Relaxed structures from a DFT study of a vacancy of Te next to a vacancy of Te in ZnTe (F-43m)

They can include metastable forms and reference structures, such as a clean host or a free molecule. Learned potentials proposed many of the starting structures, and made any amorphous part.

A periodic cell (Te126Zn128, charge +2), relaxed in HSE06:
254
Lattice="-12.2927 12.2927 12.2927 12.2927 -12.2927 12.2927 12.2927 12.2927 -12.2927" pbc="T T T"
Te 10.754 13.825 -10.752
Zn 12.299 9.221 -9.197
Zn 9.222 12.287 -9.22
Te 13.846 7.689 -7.664
Te 10.753 10.753 -7.678
Te 7.689 13.824 -7.681
Zn 9.221 9.202 -6.153
Zn 6.173 12.273 -6.156
Zn 12.301 6.141 -6.141
Zn 18.41 6.149 -6.081
Zn 15.367 9.192 -6.081
Zn 12.281 12.29 -6.143
Te 13.876 4.658 -4.597
Te 4.629 7.663 -4.6
Te 10.756 7.676 -4.612
Te 7.689 10.743 -4.611
Te 13.813 10.75 -4.605
Te 4.647 13.825 -4.606
Te 10.754 13.828 -4.608
Zn 12.321 3.103 -3.086
Zn 9.216 6.148 -3.08
Zn 15.441 6.223 -3.074
Zn 6.153 9.22 -3.07
Zn 12.281 9.208 -3.066
Zn 3.133 12.313 -3.073
Zn 9.222 12.287 -3.076
Zn 6.172 15.38 -3.059
Zn 3.115 18.482 -3.065
Te 13.834 1.544 -1.545
Te 19.976 1.537 -1.536
Te 4.608 4.61 -1.537
Te 10.762 4.616 -1.545
Te 16.906 4.618 -1.537
Te 1.53 7.677 -1.531
Te 7.684 7.682 -1.535
Te 13.836 7.687 -1.537
Te 4.612 10.752 -1.527
Te 10.755 10.757 -1.536
Te 1.546 13.779 -1.5
Te 7.686 13.823 -1.536
Te 4.605 16.899 -1.534
Zn 24.575 0.007 -0.003
Zn 3.058 3.083 -0.011
Zn 9.206 3.092 -0.035
Zn 15.367 3.078 -0.013
Zn 21.508 3.067 0.009
Zn -0.009 6.144 0.014
Zn 12.297 6.149 -0.013
Zn 18.433 6.135 0.021
Zn 6.131 6.16 -0.01
Zn 3.056 9.222 0.006
Zn 9.213 9.23 -0.007
Zn 15.353 9.215 0.021
Zn 6.151 12.297 0.007
Zn 12.286 12.289 0.009
Zn 3.097 15.364 0.036
Zn 9.225 15.357 -0.003
Zn -0.003 18.464 0.036
Te 19.973 -1.538 1.539
Te 4.598 1.532 1.526
Te 10.757 1.539 1.5
Te 16.916 1.548 1.523
Te 1.535 4.606 1.541
Te 7.685 4.62 1.529
Te 13.83 4.612 1.538
Te 19.979 4.604 1.549
Te -1.531 7.681 1.548
Te 4.601 7.687 1.535
Te 10.766 7.698 1.523
Te 16.895 7.677 1.548
Te 1.501 10.765 1.507
Te 7.68 10.755 1.539
Te 13.822 10.76 1.548
Te 10.751 13.828 1.541
Te 1.537 16.904 1.541
Te 7.673 16.89 1.527
Te 1.523 23.04 1.527
Te 4.617 13.827 1.554
Te -1.54 19.985 1.554
Zn 3.031 0.008 3.044
Zn 9.22 0.002 2.969
Zn 15.416 -0.01 3.035
Zn 6.101 3.11 3.019
Zn 12.281 3.062 3.017
Zn 9.209 6.198 3.035
Zn -0.011 3.077 3.072
Zn 18.453 3.068 3.079
Zn -3.075 6.149 3.077
Zn 15.367 6.149 3.081
Zn 3.06 6.155 3.068
Zn -0.003 9.223 3.075
Zn 6.131 9.23 3.067
Zn 12.286 9.235 3.079
Zn 3.045 12.292 3.06
Zn 9.213 12.297 3.073
Zn -0.006 15.362 3.074
Zn 6.147 15.373 3.095
Zn 3.074 18.441 3.089
Te 13.829 -4.616 4.617
Te 4.578 -1.571 4.581
Te 10.736 -1.53 4.585
Te 16.906 -1.545 4.61
Te 1.527 1.534 4.61
Te 7.689 1.518 4.585
Te 13.864 1.57 4.583
Te -1.539 4.61 4.611
Te 4.602 4.61 4.617
Te 10.789 4.645 4.583
Te 16.909 4.611 4.612
Te 1.534 7.686 4.61
Te 7.673 7.687 4.61
Te 13.829 7.69 4.612
Te -1.538 10.759 4.609
Te 4.593 10.761 4.598
Te 10.749 10.764 4.612
Te -4.608 13.829 4.609
Te 1.534 13.837 4.609
Te 7.678 13.827 4.614
Te -1.53 16.902 4.609
Te 4.615 16.921 4.628
Zn 12.713 -0.378 5.814
Zn 8.84 3.496 5.814
Zn 9.54 -3.46 5.867
Zn 5.759 0.322 5.867
Zn 15.412 -3.119 6.146
Zn -3.069 3.072 6.147
Zn 3.019 3.105 6.144
Zn -6.132 6.154 6.145
Zn -0.014 6.157 6.139
Zn 6.099 6.194 6.146
Zn -3.073 9.223 6.142
Zn 3.059 9.234 6.139
Zn 9.198 9.248 6.137
Zn -6.144 12.294 6.142
Zn -0.006 12.299 6.141
Zn 6.128 12.295 6.14
Zn -3.068 15.361 6.142
Zn 9.215 15.355 6.15
Zn -6.133 18.426 6.139
Zn 15.435 3.064 6.168
Zn 12.283 6.217 6.167
Zn 3.067 15.375 6.152
Te 13.86 4.642 7.649
Te 10.782 -4.685 7.743
Te 4.746 -4.472 7.744
Te 13.871 -1.595 7.748
Te 4.533 1.564 7.743
Te -4.605 4.613 7.681
Te 1.514 4.625 7.691
Te 7.623 4.652 7.748
Te -7.667 7.7 7.676
Te -1.541 7.688 7.681
Te 4.589 7.704 7.693
Te 10.75 7.722 7.687
Te -4.6 10.767 7.68
Te 1.53 10.763 7.679
Te 7.668 10.764 7.682
Te -7.68 13.826 7.681
Te -1.517 13.85 7.684
Te 4.602 13.831 7.681
Te 10.754 13.828 7.685
Te -4.604 16.898 7.679
Te 7.675 16.888 7.688
Zn 15.362 -6.149 9.221
Zn 6.388 -2.831 9.198
Zn -0.009 3.067 9.225
Zn -3.067 6.147 9.215
Zn 3.069 6.143 9.221
Zn 9.238 6.207 9.219
Zn -6.131 9.236 9.215
Zn 0.006 9.215 9.206
Zn 6.145 9.227 9.223
Zn 12.306 9.247 9.234
Zn -3.06 12.307 9.203
Zn 3.073 12.29 9.212
Zn 9.213 12.296 9.216
Zn -6.152 15.373 9.207
Zn 6.134 15.355 9.227
Zn 9.156 -6.191 9.283
Zn 12.236 -3.078 9.3
Zn 8.141 -1.077 9.312
Zn 3.027 -0.062 9.283
Zn 6.14 3.018 9.3
Zn 12.661 3.443 9.597
Te 10.63 -1.499 10.641
Te 7.72 1.412 10.641
Te -4.612 7.68 10.75
Te -1.532 10.757 10.742
Te -4.61 13.835 10.742
Te 10.759 -7.694 10.769
Te 7.668 -4.624 10.788
Te 4.595 -1.551 10.788
Te 1.524 1.541 10.769
Te -1.542 4.609 10.756
Te 4.603 4.605 10.762
Te 10.704 4.621 10.792
Te 1.535 7.682 10.756
Te 7.678 7.686 10.766
Te 13.825 7.679 10.758
Te -7.687 10.755 10.75
Te 4.607 10.759 10.757
Te 10.749 10.76 10.757
Te -10.758 13.825 10.757
Zn 9.251 -3.092 12.282
Zn 12.175 -0.052 12.27
Zn 6.127 0.032 12.282
Zn 9.167 2.957 12.271
Zn 3.069 3.066 12.307
Zn -6.144 6.149 12.291
Zn 0.009 6.133 12.281
Zn 6.148 6.131 12.298
Zn -9.218 9.223 12.291
Zn -3.057 9.207 12.259
Zn 3.086 9.206 12.282
Zn 9.222 9.226 12.3
Zn -6.16 12.31 12.259
Zn 0.018 12.28 12.258
Zn 6.155 12.288 12.286
Te 7.677 -1.541 13.802
Te 4.607 1.544 13.84
Te 10.74 1.521 13.835
Te 1.532 4.609 13.833
Te 7.69 4.575 13.8
Te -7.684 7.683 13.831
Te -1.542 7.673 13.818
Te 4.612 7.675 13.828
Te -4.61 10.757 13.792
Te 1.545 10.759 13.822
Zn -3.067 6.105 15.337
Zn -6.132 9.235 15.318
Zn 0.036 9.175 15.312
Zn 6.152 -3.066 15.354
Zn 3.075 0 15.369
Zn 9.193 -0.025 15.365
Zn 0.002 3.063 15.364
Zn 6.148 3.071 15.368
Zn 3.081 6.134 15.36
Zn 9.218 6.119 15.352
Zn 6.155 9.206 15.36
Te 7.683 -4.603 16.899
Te 4.615 -1.535 16.898
Te 1.536 1.535 16.904
Te -1.54 4.602 16.903
Te 4.612 4.609 16.902
Te -4.645 7.652 16.873
Te 7.687 7.667 16.89
Zn 3.08 -3.058 18.438
Zn -0.002 0.005 18.44
Zn 3.083 3.061 18.432
Zn 0.031 6.094 18.437
Te 1.539 -1.531 19.974
Te 1.55 4.588 19.984
Zn 3.072 0.007 21.507
Zn -0.007 3.065 21.517

A periodic cell (Te126Zn128), relaxed in r2SCAN:
254
Lattice="-12.2286 12.2286 12.2286 12.2286 -12.2286 12.2286 12.2286 12.2286 -12.2286" pbc="T T T"
Te 10.747 13.634 -10.72
Te 10.632 10.683 -7.668
Zn 15.301 9.133 -6.277
Zn 9.125 9.152 -6.111
Zn 9.097 15.28 -6.133
Zn 11.831 11.845 -5.739
Te 10.705 7.65 -4.614
Te 16.789 7.659 -4.638
Te 7.615 10.701 -4.578
Zn 9.176 6.117 -3.077
Zn 15.283 6.12 -3.096
Zn 12.229 9.146 -3.053
Zn 6.093 15.294 -3.055
Zn 6.094 9.16 -3.048
Zn 9.122 12.219 -3.023
Zn 3.043 18.442 -2.961
Te 13.748 1.557 -1.559
Te 7.658 1.544 -1.54
Te 4.576 4.565 -1.532
Te 10.706 4.597 -1.543
Te 16.808 4.594 -1.55
Te 7.637 7.631 -1.535
Te 13.764 7.635 -1.532
Te 4.577 10.702 -1.525
Te 10.694 10.69 -1.537
Te 7.624 13.768 -1.514
Te 4.584 16.825 -1.524
Te 1.598 20.021 -1.375
Zn 3.062 2.912 -0.114
Zn 6.094 0.032 -0.03
Zn 12.232 0.019 -0.016
Zn 18.347 -0.01 0.013
Zn 21.433 3.002 0.004
Zn 9.18 3.063 -0.014
Zn 15.278 3.068 -0.017
Zn 6.108 6.086 -0.011
Zn 12.224 6.115 -0.002
Zn 18.347 6.106 -0.015
Zn 3.053 9.167 -0.002
Zn 9.159 9.158 -0.002
Zn 6.099 12.227 0.012
Zn 12.215 12.198 0.019
Zn 3.051 15.299 0.004
Zn 9.183 15.269 0.014
Zn 0.012 18.406 0.005
Zn 0.029 23.491 0.889
Te 13.751 -1.513 1.531
Te 19.883 -1.53 1.53
Te 4.466 1.415 1.538
Te 10.704 1.535 1.524
Te 16.799 1.534 1.516
Te 1.576 4.568 1.477
Te 7.619 4.554 1.529
Te 13.753 4.59 1.526
Te 19.882 4.565 1.515
Te 4.589 7.636 1.524
Te 10.686 7.632 1.528
Te 1.529 10.71 1.515
Te 7.64 10.698 1.527
Te 13.757 10.681 1.533
Te 10.705 13.741 1.538
Te 4.583 13.766 1.533
Te 1.527 16.832 1.518
Zn 3.167 -1.082 1.878
Zn 0.026 21.789 2.642
Zn -0.378 3.391 2.673
Zn 18.341 -3.044 3.046
Zn 9.173 -0.026 3.024
Zn 6.084 2.926 2.978
Zn 18.304 3.083 3.039
Zn 3.025 6.139 3.043
Zn -0.015 9.189 3.022
Zn 0.006 15.302 3.039
Zn 3.047 18.402 3.03
Zn 6.096 -3.067 3.078
Zn 12.232 -3.06 3.063
Zn 15.275 0.02 3.066
Zn 21.346 0.067 3.091
Zn 12.224 3.062 3.059
Zn 9.155 6.091 3.054
Zn 15.269 6.129 3.056
Zn 6.114 9.17 3.06
Zn 12.212 9.161 3.065
Zn 3.057 12.236 3.058
Zn 9.162 12.224 3.071
Zn 6.108 15.3 3.067
Te 4.456 -1.478 4.423
Te 1.445 20.047 4.36
Te 4.616 4.588 4.517
Te 7.653 -4.585 4.59
Te 13.747 -4.601 4.599
Te 10.702 -1.528 4.585
Te 16.796 -1.531 4.582
Te 7.648 1.511 4.56
Te 19.797 1.546 4.597
Te 13.755 1.553 4.604
Te -1.559 4.611 4.614
Te 10.7 4.592 4.594
Te 16.794 4.601 4.587
Te 13.749 7.649 4.593
Te 1.529 7.673 4.565
Te 7.659 7.654 4.589
Te -1.52 10.712 4.563
Te 4.597 10.71 4.589
Te 10.697 10.7 4.592
Te 1.531 13.77 4.576
Te 7.642 13.763 4.595
Te -1.527 16.829 4.565
Te 4.568 16.845 4.569
Zn 6.08 -0.073 5.969
Zn 0.022 18.455 5.976
Zn 9.181 -3.068 6.116
Zn 15.274 -3.064 6.116
Zn 12.224 0.006 6.112
Zn 18.296 -0.008 6.132
Zn 9.167 3.049 6.101
Zn 15.265 3.098 6.147
Zn 6.137 6.129 6.1
Zn 12.224 6.127 6.137
Zn 18.32 6.122 6.117
Zn 0.011 6.173 6.086
Zn -3.042 9.185 6.087
Zn 3.063 9.193 6.112
Zn 9.188 9.177 6.145
Zn -6.116 12.239 6.115
Zn 0.004 12.243 6.1
Zn 6.134 12.23 6.135
Zn 12.232 12.211 6.141
Zn -3.049 15.301 6.101
Zn 3.061 15.309 6.102
Zn 9.189 15.265 6.141
Zn 3.434 3.419 6.47
Te 16.801 -4.593 7.645
Te 1.575 -1.571 7.63
Te 7.613 -1.525 7.598
Te 13.75 -1.527 7.642
Te 4.616 1.464 7.637
Te 10.698 1.538 7.641
Te -4.595 4.596 7.648
Te 7.64 4.581 7.633
Te -1.524 7.65 7.635
Te 4.579 7.639 7.626
Te -7.646 7.651 7.649
Te -4.549 10.713 7.61
Te 1.528 10.711 7.636
Te -7.644 13.757 7.642
Te -1.521 13.771 7.627
Te 4.584 13.769 7.636
Te -4.584 16.82 7.63
Te 7.644 16.809 7.643
Te 1.511 16.881 7.566
Te 10.703 -4.599 7.652
Te 16.79 1.538 7.654
Te -1.571 1.573 7.677
Te 1.489 4.608 7.661
Te 13.766 4.644 7.697
Te 10.72 7.661 7.68
Te 7.667 10.708 7.676
Zn 6.105 -3.067 9.13
Zn 9.153 -0.003 9.14
Zn -6.068 9.174 9.128
Zn 0.009 15.332 9.121
Zn 9.186 -6.144 9.181
Zn 15.28 -6.141 9.167
Zn 12.224 -3.059 9.169
Zn 3.034 -0.003 9.2
Zn 15.267 0.002 9.18
Zn 0.01 3.04 9.232
Zn 6.138 3.047 9.18
Zn 12.223 3.079 9.173
Zn -3.049 6.118 9.169
Zn 3.06 6.149 9.199
Zn 9.171 6.122 9.171
Zn 0 9.189 9.169
Zn 6.107 9.178 9.163
Zn -3.048 12.244 9.164
Zn 3.058 12.245 9.167
Zn 9.234 12.205 9.243
Zn -9.192 12.274 9.218
Zn -6.112 15.286 9.158
Zn 6.122 15.28 9.174
Zn 12.245 9.188 9.25
Te -7.567 10.71 10.613
Te 10.721 -7.686 10.702
Te 7.636 -4.591 10.676
Te 13.759 -4.587 10.692
Te 4.59 -1.535 10.687
Te 10.685 -1.526 10.683
Te 1.526 1.513 10.726
Te 7.655 1.528 10.702
Te 13.748 1.54 10.7
Te -1.526 4.586 10.706
Te 4.573 4.57 10.688
Te 10.714 4.617 10.704
Te -4.566 7.639 10.686
Te 7.607 7.628 10.682
Te 1.52 7.658 10.71
Te -1.528 10.708 10.697
Te 4.579 10.708 10.695
Te 7.644 13.744 10.708
Te 10.764 10.704 10.815
Te -10.781 13.551 10.852
Zn 12.228 -6.119 12.202
Zn 3.061 -3.063 12.226
Zn 9.158 -3.059 12.208
Zn 6.113 0.001 12.224
Zn 12.216 0.007 12.214
Zn 3.06 3.06 12.247
Zn 9.185 3.083 12.224
Zn -6.073 6.088 12.222
Zn 0 6.119 12.243
Zn 6.098 6.111 12.225
Zn 9.166 9.137 12.185
Zn -3.065 9.18 12.231
Zn 3.057 9.191 12.237
Zn -9.068 9.421 12.421
Te 10.694 -4.592 13.74
Te 7.64 -1.53 13.75
Te 10.699 1.537 13.749
Te 7.627 4.584 13.748
Te -7.577 7.605 13.735
Te -4.606 10.699 13.742
Te 4.591 -4.593 13.751
Te 4.581 1.518 13.758
Te -4.558 4.569 13.767
Te 1.524 4.583 13.763
Te -1.53 7.647 13.76
Te 4.576 7.646 13.755
Te 10.669 7.648 13.757
Zn 9.129 -6.086 15.268
Zn 6.101 -3.047 15.281
Zn 3.047 -0.005 15.295
Zn 9.164 0.013 15.273
Zn 0.003 3.046 15.301
Zn 6.109 3.057 15.284
Zn -3.047 6.112 15.299
Zn 3.054 6.119 15.291
Zn 9.163 6.117 15.272
Te 7.629 -4.576 16.817
Te 4.582 -1.528 16.819
Te 1.525 1.518 16.826
Te 7.644 1.537 16.808
Te -1.525 4.573 16.828
Te 4.575 4.581 16.811
Te 7.618 7.634 16.806
Zn -6.109 6.111 18.334
Zn 6.099 6.11 18.34
Zn 3.044 -3.044 18.361
Zn 3.057 3.053 18.354
Zn 0.009 6.079 18.374
Te 1.532 -1.529 19.897
Te -1.513 1.512 19.904
Te 1.518 4.535 19.912
Zn 0.087 2.925 21.505

A periodic cell (Te126Zn128), relaxed in HSE06:
254
Lattice="-12.2927 12.2927 12.2927 12.2927 -12.2927 12.2927 12.2927 12.2927 -12.2927" pbc="T T T"
Zn 12.307 9.215 -9.2
Te 7.683 7.698 -7.682
Te 13.822 7.659 -7.651
Te 10.753 10.765 -7.69
Zn 9.185 15.359 -6.18
Zn 6.137 6.177 -6.137
Zn 9.223 9.234 -6.142
Zn 12.329 6.125 -6.032
Te 7.681 4.647 -4.565
Te 4.604 7.703 -4.605
Te 10.77 7.709 -4.595
Te 7.675 10.765 -4.613
Te 4.607 13.829 -4.607
Te 10.734 13.829 -4.631
Te 7.677 16.892 -4.611
Te 13.803 4.527 -4.491
Zn 3.087 6.14 -3.064
Zn 15.389 6.15 -3.111
Zn 6.165 9.215 -3.058
Zn 3.078 12.291 -3.064
Zn 9.208 12.301 -3.066
Zn 6.142 15.364 -3.063
Zn 3.084 18.445 -3.071
Zn 18.445 3.114 -3.038
Zn 9.334 6.125 -3.036
Zn 12.317 9.232 -3.049
Zn 13.324 3.209 -2.044
Te 10.875 4.527 -1.564
Te 1.545 1.535 -1.531
Te 4.644 4.595 -1.55
Te 16.911 4.643 -1.531
Te 1.547 7.683 -1.526
Te 7.714 7.659 -1.543
Te 13.833 7.671 -1.533
Te 4.61 10.751 -1.523
Te 10.749 10.765 -1.533
Te 1.541 13.828 -1.527
Te 7.655 13.819 -1.513
Te 4.603 16.897 -1.524
Te 1.547 19.975 -1.525
Zn 15.072 3.049 -0.293
Zn 9.213 3.066 -0.112
Zn 0.008 -0.002 0.006
Zn 18.416 0.059 0.013
Zn 3.099 3.073 -0.005
Zn 6.16 6.142 0.001
Zn 12.254 6.15 0.023
Zn 0.002 6.153 0.012
Zn 3.066 9.232 0.026
Zn 9.204 9.233 0.003
Zn 15.359 9.213 -0.006
Zn 0.004 12.291 0.012
Zn 6.096 12.305 0.048
Zn 3.067 15.365 0.026
Zn 9.203 15.358 0.007
Zn 0.009 18.433 0.015
Te 16.743 1.602 1.377
Te 19.952 -1.514 1.524
Te -1.535 1.536 1.534
Te 4.683 1.52 1.462
Te 10.745 1.578 1.547
Te 1.549 4.604 1.53
Te 7.71 4.587 1.501
Te 13.834 4.642 1.545
Te 19.963 4.599 1.521
Te 4.614 7.681 1.538
Te 10.741 7.709 1.544
Te 7.663 10.764 1.549
Te -1.531 13.83 1.549
Te 10.751 13.83 1.543
Te 7.667 16.894 1.547
Te -1.532 19.996 1.532
Te -1.537 7.686 1.553
Te 1.525 10.767 1.572
Te 4.535 13.813 1.61
Te 1.523 16.888 1.571
Zn 3.12 0.013 3.024
Zn 6.157 3.072 3.039
Zn 18.346 3.066 2.98
Zn 18.436 -3.057 3.071
Zn 9.211 0.004 3.079
Zn 21.501 0.01 3.069
Zn 15.379 0.059 3.051
Zn 0.009 3.071 3.069
Zn 12.328 3.114 3.08
Zn 3.073 6.146 3.074
Zn 9.213 6.145 3.055
Zn 15.361 6.161 3.079
Zn -0.022 9.245 3.111
Zn 6.121 9.233 3.088
Zn 12.291 9.228 3.079
Zn -3.029 12.247 3.071
Zn 9.214 12.292 3.077
Zn 0.043 15.295 3.127
Zn 6.112 15.364 3.085
Zn 3.073 18.434 3.087
Zn -3.064 18.47 3.064
Zn 2.928 12.343 3.217
Te 13.836 -4.623 4.621
Te 4.621 -1.529 4.59
Te 10.756 -1.541 4.606
Te 16.889 -1.514 4.587
Te 1.56 1.526 4.582
Te 7.682 1.543 4.607
Te 13.822 1.538 4.612
Te 19.92 1.55 4.555
Te -1.538 4.599 4.605
Te 4.619 4.601 4.594
Te 10.75 4.617 4.608
Te 16.886 4.599 4.598
Te 1.524 7.675 4.612
Te 7.673 7.683 4.604
Te 13.826 7.695 4.618
Te 4.574 10.773 4.632
Te 10.752 10.762 4.618
Te 7.68 13.836 4.61
Te -1.492 16.939 4.608
Te 4.574 16.88 4.637
Te -1.539 10.776 4.671
Te 1.313 13.747 4.84
Zn -3.39 15.68 5.83
Zn 3.076 -3.06 6.131
Zn 9.214 -3.081 6.145
Zn 15.362 -3.054 6.139
Zn 0.007 0.009 6.135
Zn 6.15 -0.001 6.142
Zn 12.288 -0.003 6.149
Zn 18.434 0.01 6.135
Zn 3.079 3.066 6.13
Zn 9.221 3.078 6.145
Zn 15.362 3.073 6.15
Zn 6.138 6.148 6.139
Zn 12.293 6.149 6.145
Zn 18.428 6.125 6.141
Zn -3.117 9.207 6.103
Zn 3.023 9.233 6.149
Zn 9.217 9.212 6.141
Zn 6.151 12.296 6.138
Zn 2.961 15.358 6.138
Zn 6.128 18.438 6.14
Zn 12.29 -6.156 6.158
Zn -0.017 6.145 6.156
Zn -6.15 12.247 6.191
Zn -0.69 12.432 6.745
Te 7.68 -7.675 7.677
Te 13.835 -7.685 7.693
Te 4.617 -4.584 7.668
Te 10.759 -4.609 7.684
Te 1.539 -1.527 7.677
Te 7.691 -1.531 7.68
Te 13.828 -1.533 7.687
Te 4.615 1.537 7.679
Te 10.759 1.542 7.683
Te 1.534 4.593 7.671
Te 7.68 4.614 7.682
Te 13.832 4.616 7.686
Te -7.668 7.685 7.683
Te -1.539 7.695 7.681
Te 4.589 7.687 7.676
Te 10.756 7.684 7.686
Te -4.551 10.774 7.681
Te 1.43 10.779 7.668
Te 7.678 10.751 7.683
Te -7.672 13.829 7.689
Te 4.619 13.871 7.672
Zn -2.489 12.435 8.546
Zn 3.373 11.952 8.886
Zn 12.296 -9.221 9.231
Zn 9.218 -6.143 9.221
Zn 6.152 -3.064 9.218
Zn 12.3 -3.079 9.227
Zn 3.078 0.002 9.216
Zn 9.231 -0.002 9.221
Zn -0.014 3.064 9.206
Zn 6.159 3.062 9.217
Zn 12.304 3.071 9.223
Zn -3.065 6.144 9.204
Zn 3.089 6.109 9.203
Zn 9.231 6.136 9.218
Zn -6.111 9.243 9.198
Zn 6.167 9.181 9.209
Zn 12.299 9.213 9.227
Zn -9.209 12.291 9.224
Zn 9.221 12.29 9.216
Zn 0.045 9.172 9.264
Zn -6.094 15.296 9.26
Te -4.38 13.748 10.533
Te 1.528 1.534 10.748
Te -4.609 7.675 10.744
Te -7.649 10.767 10.745
Te -1.552 10.777 10.652
Te 7.684 13.831 10.749
Te 10.759 -7.677 10.76
Te 7.691 -4.597 10.754
Te 4.609 -1.534 10.756
Te 10.766 -1.537 10.76
Te 7.693 1.533 10.761
Te -1.549 4.593 10.754
Te 4.621 4.594 10.759
Te 10.765 4.608 10.762
Te 1.545 7.613 10.765
Te 7.693 7.67 10.763
Te 4.63 10.718 10.786
Te 10.759 10.759 10.756
Zn -6.004 12.341 12.148
Zn -3.071 9.232 12.244
Zn 9.222 -9.219 12.289
Zn 6.152 -6.132 12.289
Zn 9.228 -3.074 12.297
Zn -0.004 0.002 12.298
Zn 6.153 -0.007 12.292
Zn 3.065 3.065 12.285
Zn 9.231 3.068 12.299
Zn -6.147 6.146 12.294
Zn -0.017 6.109 12.309
Zn 6.151 6.134 12.296
Zn -9.194 9.232 12.286
Zn 3.056 9.155 12.276
Zn 9.212 9.239 12.29
Zn -0.334 11.952 12.594
Te 4.608 -4.604 13.829
Te 1.536 -1.534 13.829
Te 7.685 -1.54 13.833
Te 4.602 1.529 13.823
Te 1.539 4.594 13.841
Te 7.694 4.609 13.841
Te -7.683 7.681 13.834
Te -1.544 7.686 13.81
Te 4.616 7.675 13.836
Te -10.744 10.751 13.83
Te -4.588 10.772 13.795
Te 1.566 10.718 13.85
Zn 6.128 3.07 15.348
Zn -6.133 9.233 15.341
Zn 9.214 -6.167 15.356
Zn 6.146 -3.081 15.366
Zn 3.072 -0.007 15.373
Zn -0.003 3.062 15.379
Zn -3.081 6.147 15.359
Zn 3.076 6.135 15.371
Zn -0.011 9.18 15.388
Te 7.665 -4.647 16.885
Te 4.612 -1.54 16.905
Te 1.54 1.533 16.913
Te 7.659 1.492 16.879
Te -1.538 4.614 16.901
Te 4.621 4.609 16.914
Te -4.616 7.683 16.893
Zn 3.077 -3.074 18.448
Zn -3.076 3.078 18.441
Zn 0.001 -0.002 18.451
Zn 3.078 3.069 18.451
Te 1.54 -1.537 19.986
Te -1.537 1.542 19.979
